tetragonal AuTa (P4/mmm, #123), partner: MgO(001) by GGA-PBEsol -> interfacial adhesion work W_adh with MgO(001) (GGA-PBEsol) 2.86 J m⁻²